Computed values

| Compound | Symmetry | Case | Method | Remark | Result |
|---|---|---|---|---|---|
| cubic Mo | Im-3m | interstitial-substitutional N-S pair (S on the Mo site), 108 atoms in the defect-free supercell | PBEsol on rescaled r²SCAN geometries | not checked against measurements; the interaction reaches far, so further shells and periodic images may matter | binding energy (of the most stable configuration found, positive if they attract) 0.993 eV |
| N-modified Cu(110) (1.4 N nm⁻² added to the bare surface) | - | recoil ejection of N from the surface, topmost N, bonded to 5 Cu atoms of the slab, initial velocity along the outward normal, 0.72 nm² supercell, T = 0 K | DFT (r2SCAN) | this method missed its lab check on differences between elements' cohesive energies | frozen-atom removal energy (to take neutral N far away with every atom frozen) 4.53 eV |
| bare (010) face of beta-Ga2O3 | - | surface Ga atom (bonded to 3 O, and to Cl of the adsorbate; level with the adsorbate-free surface's top heavy atom) beside reacted Cl2 (split into Cl (on O) and Cl (on Ga)), adsorbate coverage of 0.73 per nm² | r²SCAN+rVV10 | the surface is metastable, as it has a lower form; other products may be lower | shortest bond length Ga-O 1.80 Å; longest bond length Ga-O 1.93 Å; bond length Ga-Cl (to the adsorbate) 2.25 Å |
| tetragonal Pt2Si | I4/mmm | self-supporting film (orientation (101), thickness 1.32 nm), atomic layers: 12, termination: Pt on Si (both faces), unrelaxed first interlayer spacing: 0.82 Å, temperature: 300 K, current direction: [1-1-1] | DFT (r2SCAN) | not checked against measurements | ballistic conductance per width (Fermi level shifted by -0.2 eV) 6.37 G₀/nm; ballistic conductance per width (Fermi level shifted by -0.1 eV) 6.26 G₀/nm; ballistic conductance per width (Fermi level shifted by +0.1 eV) 9.56 G₀/nm; ballistic conductance per width (Fermi level shifted by +0.2 eV) 9.84 G₀/nm |
| a-InGaZnO4 at a low density of 5.53 g/cm³ | - | O atom (neighbours Ga at 1.89 Å (which has 4 O), Ga at 1.92 Å (5 O), Ga at 2.05 Å (5 O), Ga at 2.07 Å (6 O)), defect-free, melt-quenched sample 7, broadened by 1 eV, energy scale aligned to the experimental peak of ZnO | r²SCAN with half a core hole | not checked against measurements; a learned potential made the glass | peak cross-section of the O K-edge absorption (1st of 3 peaks) 1.27 Mb; peak cross-section of the O K-edge absorption (2nd of 3 peaks) 0.97 Mb; peak cross-section of the O K-edge absorption (3rd of 3 peaks) 0.81 Mb |
| hydroxylated α-cristobalite SiO2(101) (single silanols, 4.9 OH/nm²) | - | band of the bend of OH bonded to Si (mixed with the bend of CH bonded to two C and Ru; the 2nd highest in wavenumber of 3 such; one mode per cell) at the reacting site before the step O-Ru(C5H5)(CO)2* + H2O → O-Ru(OH)(CO)2* + CpH (earlier: RuCpEt(CO)2 binds at O-H and loses Et as C2H6), slab model with a cell area of 1.6 nm² | DFT (PBEsol) | such values missed their lab check in r2SCAN+rVV10 | harmonic wavenumber 1030 cm-1 |
| intermediate of the gas-phase ligand exchange MoCp2Cl2 + Al(CH3)3 → Mo(CH3)Cp2Cl + Al(CH3)2Cl | - | singlet, whose only reacting bonds are the old Al-C and the new Al-Cl, off the path | ωB97X-D3(BJ) | spin-contaminated | Mo-Cl distance (bond that the reaction breaks) 4.72 Å; Mo-Cl Mayer bond order (bond that the reaction breaks) 0.00; Al-C distance (bond that the reaction breaks) 2.01 Å; Al-C Mayer bond order (bond that the reaction breaks) 0.91; Mo-C distance (bond that the reaction forms) 4.71 Å; Mo-C Mayer bond order (bond that the reaction forms) 0.00 |
| oxygen vacancy in amorphous In–Sb–O (In:Sb = 5:1) | - | - | HISS | a learned potential made the glass; not checked against measurements; some of its traps are shallow in r2SCAN, and may ionise in a larger cell; leaves out sites that trap nothing; at some sites another trap is over 1 eV lower | standard deviation over sites of the transition level (+2/0) 0.41 eV; standard deviation over sites of the transition level (+2/0, after any downhill hop at each charge) 0.41 eV; standard deviation over sites of the transition level (+2/0, with both charges kept at one site) 0.28 eV |
| Co (0001) surface, no adsorbates | - | etch step SF6(g) → F (on 3 Co) + SF5 (on 2 Co), where the SF5 is held only through its F, with no bond from its S to the surface (SF6 breaking its S-F bond), in-plane supercell area: 0.84 nm2 | transition-state theory on r²SCAN+rVV10 | not checked against measurements; a lower path may exist | log10 of the rate of crossing the barrier in s⁻¹ (from the gas at 1 Torr, per free site, 25 °C) 2.5; log10 of the rate of crossing the barrier in s⁻¹ (from the gas at 1 Torr, per free site, 250 °C) 3.1; log10 of the rate of crossing the barrier in s⁻¹ (from the gas at 1 Torr, per free site, 600 °C) 3.7; log10 of the rate constant of crossing the barrier in s⁻¹ (from the adsorbed state, 25 °C) 8.6; log10 of the rate constant of crossing the barrier in s⁻¹ (from the adsorbed state, 250 °C) 10.8; log10 of the rate constant of crossing the barrier in s⁻¹ (from the adsorbed state, 600 °C) 12.0 |
| bare RuAl(110) | - | ordered monolayer of the thiol C18H38S (R-SH → RS* + ½ H2, R = octadecyl), 3.19 molecules per nm², 2 per cell | BEEF-vdW on rev-vdW-DF2 geometries | not checked against measurements; r2SCAN+rVV10's magnetism here may be an artefact | reaction energy per molecule (from the uncoated surface and the gas, negative if favourable) -2.92 eV; work function of the uncoated surface 4.91 eV |
| monoclinic HfO2 | - | Al_Hf-Cu_i associate, charge -1, spin 1/2, about C1 symmetry, nucleus: Hf with 7 O at 2.07 to 2.26 Å and 1 Cu at 2.71 Å, 2.71 Å from the atom with the most spin | r²SCAN on HSE06 geometries | hardly checked against measurements for such a metal; this charge is never the stable one; the orbital term is left out, and may be large; the isotropic part lacks core polarization | isotropic ¹⁷⁷Hf hyperfine coupling a -1.23 MHz; axial ¹⁷⁷Hf hyperfine coupling b (A∥ = a + 2b) 3.92 MHz |
| parallel bilayer of CdI2-type ZnBr2 on HfSe2 midway between AbC AbC and AbC BcA stacking | - | stacking notation starts at the bottom, capitals mark anions, common in-plane lattice imposed on the layers | optB86b-vdW | not checked against measurements | electrostatic potential step (vacuum above minus below) 83.8 mV |
| indium zinc oxide (amorphous, 2 In per 1 Zn) | - | O atom (bonded to 3 In and 1 Zn; 3.50 Å from the defect) at an O vacancy holding one H (charge +1; as H on metal; the missing O was bonded to 4 In; nearest metals In at 2.1 Å, In at 2.2 Å, In at 2.4 Å, In at 2.8 Å and Zn at 3.7 Å) | HSE06 on r²SCAN geometries | such values missed their lab check; a learned potential made the glass; the structure isn't a minimum in HSE06; the sign means little, as η is near 1 | quadrupole coupling C_Q of ¹⁷O 1.86 MHz |
| single layer of WSe2 | - | one impact of a neutral 35 eV Ar atom, normal incidence, impact parameter 0.51 Å to a topmost Se and 1.48 Å to W at 1.7 Å below the top, T = 0 K | r²SCAN molecular dynamics | not checked against measurements; one trajectory, not a mean | kinetic energy of the reflected Ar 9.33 eV; share of its energy that the reflected Ar keeps 26.7 %; exit angle of the reflected Ar (from the normal) 28 degrees; scattering angle of the reflected Ar (from its incident direction) 152 degrees; kinetic energy of the Se ejected from the back 0.67 eV; exit angle of the Se ejected from the back (from the normal) 21 degrees |
| gallium zinc oxide (amorphous, 1 Ga per 1 Zn) | - | O atom (bonded to 2 Ga and 1 Zn; 3.12 Å from the defect) at an O vacancy (charge +2; the missing O was bonded to 2 Ga and 1 Zn; nearest metals Ga at 2.7 Å, Ga at 3.2 Å, Ga at 3.3 Å, Zn at 3.4 Å and Ga at 3.5 Å) | DFT (r2SCAN) | such values missed their lab check; a learned potential made the glass; includes a lasting rearrangement of the glass | quadrupole coupling C_Q of ¹⁷O 4.42 MHz; field-gradient asymmetry η 0.31 |
| orthorhombic ZrO2 | Pca2_1 | polar orthorhombic, axes b < c < a, shear on the (110) plane along [001], other stress components relaxed | DFT (r2SCAN) | - | distance between the Zr-O neighbours that the load stretches most (at 0% shear strain) 2.267 Å; distance between the Zr-O neighbours that the load stretches most (at 1.4% shear strain) 2.285 Å; distance between the Zr-O neighbours that the load stretches most (at 3.5% shear strain) 2.319 Å; distance between the Zr-O neighbours that the load stretches most (at 5.2% shear strain) 2.357 Å; distance between the Zr-O neighbours that the load stretches most (at 6.1% shear strain) 2.382 Å; distance between the Zr-O neighbours that the load stretches most (at 7% shear strain) 2.412 Å |
| the reaction Al(acac)I* → AlI* + acac* on Al/Cu-terminated θ-CuAl2(101) | - | acac: acetylacetonate | r²SCAN+rVV10//rev-vdW-DF2 | this method puts whole depositions too far uphill | reaction energy (each species adsorbed separately) 0.71 eV |
| cubic Al3Sc | Pm-3m | L1_2 structure, uniaxial tension along [211], all other stress components relaxed | DFT (r2SCAN) | this method missed its lab check; in r2SCAN an instability sets in before the peak | ideal tensile strength (first peak of the true stress) 15.7 GPa; ratio of the ideal strength to the Young's modulus 0.079 |
| gaseous SnCl(NH2)2 | - | name: diamidochlorotin | G0W0@ωB97X-D3(BJ)//ωB97X-D3(BJ) | not checked against measurements | binding energy of occupied level 1 (counted from the highest, with levels of like energy grouped) 8.3 eV; binding energy of occupied level 2 (counted from the highest, with levels of like energy grouped) 9.8 eV; binding energy of occupied level 3 (counted from the highest, with levels of like energy grouped) 10.4 eV; binding energy of occupied level 4 (counted from the highest, with levels of like energy grouped) 10.5 eV; binding energy of occupied level 5 (counted from the highest, with levels of like energy grouped) 11.0 eV; binding energy of occupied level 6 (counted from the highest, with levels of like energy grouped) 11.4 eV |
| InGaZnO4 (R3m) doped with yttrium to 7.7×10²⁰ atoms/cm³ (6.25% of the indium sites) | - | host crystal with unmixed Ga and Zn layers at its undoped r2SCAN lattice constants, regularly spaced neutral dopants, without spin-orbit effects | DFT (r2SCAN) | not checked against measurements | number of free carriers per dopant in the host's bands 0.00 |
| gallium zinc oxide (amorphous, 1 Ga per 5 Zn) | - | Zn atom (bonded to 4 O; 3.44 Å from the defect) at an O vacancy (charge +2; the missing O was bonded to 1 Ga and 3 Zn; nearest metals Zn at 2.3 Å, Zn at 2.4 Å, Zn at 2.5 Å, Ga at 3.1 Å and Zn at 3.4 Å) | DFT (r2SCAN) | not checked against measurements; a learned potential made the glass; includes a lasting rearrangement of the glass; without the cell's charged background, about 0.2 eV higher per unit of positive charge; with the core hole its sign may differ | initial-state Zn 1s binding-energy shift (relative to its element's mean in the defect-free film) 0.02 eV; initial-state Zn 1s binding-energy shift (relative to the same atom without the defect) -0.01 eV |
| (201) facet of antipolar orthorhombic Hf0.5Zr0.5O2 (Pbca) | - | long axis along a, Δμ_H2O = -1.0 eV relative to an isolated molecule's energy at 0 K, lowest-energy termination | r²SCAN+rVV10 | not checked against measurements | water coverage 8.0 H2O per nm² |
| Al,H-codoped monoclinic Hf0.5Zr0.5O2 (P21/c) with Al on 3.12% of cation sites and H on 1.56% of anion sites | - | σ = 0, single SQS configuration, Zr16Hf15AlO63H | r²SCAN+rVV10 | - | mean static permittivity (at fixed strain) 18.1; lowest principal static permittivity (at fixed strain) 14.9; middle principal static permittivity (at fixed strain) 19.0; highest principal static permittivity (at fixed strain) 20.4 |
| association complex formed by WHBr4 and AlH3 in the gas phase before they exchange ligands to yield WH2Br3 and AlH2Br | - | spin-1/2 state | r²SCAN-D4//ωB97X-D3(BJ) | not checked against measurements; strong spin-orbit coupling is left out | enthalpy at 298 K relative to the separated reactants -116.2 kJ/mol |
| water-induced Si–O bond scission in aqueous SiF3-OSiH3 (a molecular model of SiO2) | - | without additional explicit water molecules, etchant 1 mol L⁻¹, associative route | DLPNO-CCSD(T)/CBS//B3LYP-D4 plus ωB97M-V/SMD solvation | this method missed its lab check | Gibbs energy of the product complex relative to the separated reactants (25 °C) 24.2 kJ/mol |
| gas-phase formation of SiCl(OH)3 and CH4 from SiCl(CH3)(OH)2 and H2O by protonolysis | - | - | transition-state theory with Eckart tunneling on CCSD(T)//ωB97X-D3(BJ) | the same calculation in ωB97M-V missed its lab check on rates; a lower saddle may exist | log10 of the rate constant in cm³ molecule⁻¹ s⁻¹ (100 °C, high-pressure limit) -38.3; log10 of the rate constant in cm³ molecule⁻¹ s⁻¹ (200 °C, high-pressure limit) -33.4; log10 of the rate constant in cm³ molecule⁻¹ s⁻¹ (300 °C, high-pressure limit) -30.2; log10 of the rate constant in cm³ molecule⁻¹ s⁻¹ (400 °C, high-pressure limit) -27.9 |
| amorphous indium gallium zinc oxide with an atomic ratio of In:Ga:Zn = 2:1:3 | - | O atom (bonded to 1 Ga and 3 Zn at 1.95 to 2.09 Å), non-defective cell, melt-quench realization 7 | r²SCAN with semicore states | such values missed their lab check; a learned potential made the glass | quadrupole coupling C_Q of ¹⁷O 3.28 MHz |
| polar orthorhombic (Pca21) ZrO2 with Sn on 6.25% of the cation sites | - | one Zr30Sn2O64 quasi-random supercell as a single-domain (111) film, equibiaxial strain of 0%, Voigt axes set with 1 on the long axis and 3 on the polarization vector counted from the fluorite structure | DFT (PBEsol) | not checked against measurements | elastic constant C44 81 GPa; elastic constant C55 78 GPa; elastic constant C66 117 GPa |
| hexagonal AlN | P6_3mc | cleavage fracture on a (10-10) plane decorated with C_N substitutional defects, wurtzite, 1.62 C atoms/nm² (1 per 4 primitive surface cells), charge-neutral supercell, cleavage across an interlayer spacing of 1.79 Å, both faces terminated by Al and N, C in the bulk before cleavage | DFT (r2SCAN) | - | Bader charge of C -2.44 e; shortest C-Al distance 1.934 Å; magnetic moment of C 0.35 μB; expansion normal to the sheet 0.05 Å |
| freestanding (001)-oriented monoclinic ZrO2 (P21/c) thin film with a thickness of 6 cation layers | - | p(2×1), clean surfaces, 1 Sn on Zr sites per 54 Å², dopants one cation layer below the surface | LDA on r²SCAN+rVV10 geometries | the same calculation in r2SCAN+rVV10 missed its lab check | segregation energy from the film's middle (negative if favorable) 0.023 eV per Sn |
| Rh(111) (clean) | - | band of the Mo-F stretch of F bonded to Mo and Rh (the higher in wavenumber of 2 such; one mode per cell) at the reacting site after the step MoF6 → MoF5* + F*, slab model with a cell area of 1.0 nm² | rev-vdW-DF2 | such values missed their lab check in r2SCAN+rVV10; the product may have lower forms | harmonic wavenumber 534 cm-1 |
| reaction Ni(CH2CHCH2)(Cp)* → Ni(cyclo[CCHCHCHCH])(CH2CHCH2)* + H* on Ni/Si-terminated NiSi(111) precovered with 3.5 CH3 per nm² | - | periodic surface cell of 1.16 square nanometres | RPBE//rev-vdW-DF2 | the layer rearranges into a higher form than its reference, and a lower one may exist; the barrier may be far too high, as the path may not begin at the reactant's lowest pose; the reactant is unbound in this method, so this means little | activation barrier from the adsorbed reactant 1.46 eV |